Calculated properties

When triclinic CuPtF₆ (space group P1̄, No. 2) is calculated with r2SCAN meta-GGA, the hole eff. mass (17° from bc-plane normal) is 24 m0 and the effective mass of holes at 14° to the b-axis is 36 m0.
When tetragonal SrMg₁₄NiO₁₆ (space group P4/mmm, No. 123) is calculated with r2SCAN+U, the c-axis hole effective mass is 0.26 m0.
When monoclinic C₃H₈N₄O₂S (space group P2₁/c, No. 14) is calculated with r2SCAN+rVV10, the c-axis hole effective mass is 1.4 m0 and the hole eff. mass (b direction) is 9.6 m0.
When triclinic C₂₀H₂₀N₄O₁₈Tb₂ (space group P1̄, No. 2) is calculated with r2SCAN+rVV10, the valence-band hole effective mass at an angle of 9° to c is 8.5 m0 and the hole eff. mass (12° from bc-plane normal) is 27 m0.
When orthorhombic silver tungsten oxide (space group Pnnm, No. 58) is calculated with r2SCAN meta-GGA, the c-axis hole effective mass is 6.9 m0, the mh* along a is 8.4 m0 and the hole eff. mass (b direction) is 11 m0.
We ran r2SCAN meta-GGA on tetragonal GdLuCu₂O₂S₂ (space group P4mm, No. 99) and found that its mh* (ab plane) is 0.90 m0 and its c-axis hole effective mass is 4.1 m0.
When monoclinic SrInF₅ (space group C2/c, No. 15) is calculated with r2SCAN meta-GGA, the hole eff. mass (7° from bc-plane normal) is 5.7 m0, the hole eff. mass (b direction) is 14 m0 and the valence-band hole effective mass at an angle of 7° to c is 47 m0.
When trigonal K₃AcPu₂O₉ (space group P3m1, No. 156) is calculated with r2SCAN meta-GGA, the mh* (ab plane) is 16 m0.
We ran r2SCAN meta-GGA on rhombohedral Li₃PdGa₃O₈ (space group R3̄m, No. 166) and found that its mh* (ab plane) is 3.0 m0 and its c-axis hole effective mass is 3.1 m0.
When monoclinic FeUCl₆ (space group C2/m, No. 12) is calculated with r2SCAN+U+rVV10, the m*h (15° off [101̄]) is 9.6 m0 and the m*h (15° off [101]) is 42 m0.
When Cu3(TeO3)2F2 (space group C2/m) is calculated with r2SCAN+rVV10, the hole eff. mass (b direction) is 1.3 m0, the effective mass of holes normal to the (100) plane is 3.0 m0 and the c-axis hole effective mass is 5.4 m0.
We ran r2SCAN meta-GGA on Sr2SnF8 (space group C2/m) and found that its c-axis hole effective mass is 1.0 m0.
When NaHg2InBr4 (space group P1) is calculated with r2SCAN+rVV10, the hole band mass in a direction inclined at 4° to [100] is 0.48 m0, the hole eff. mass (25° from ab-plane normal) is 2.0 m0 and the effective mass of holes at 9° to the ac-plane normal is 6.5 m0.
We ran r2SCAN meta-GGA on triclinic TiSn₄O₁₀ (space group P1̄, No. 2) and found that its hole band mass in a direction inclined at 12° to [100] is 1.5 m0, its effective mass of holes at 25° to the b-axis is 1.6 m0 and its m*h (9° off [011̄]) is 2.3 m0.
We ran r2SCAN+U on orthorhombic Ba₄CoNbO₈ (space group Cmmm, No. 65) and found that its mh* along a is 3.1 m0, its c-axis hole effective mass is 4.4 m0 and its hole eff. mass (b direction) is 6.5 m0.
When Rb4I3Br (space group Cmmm) is calculated with r2SCAN+rVV10, the c-axis hole effective mass is 1.9 m0, the hole eff. mass (b direction) is 7.2 m0 and the mh* along a is 8.5 m0.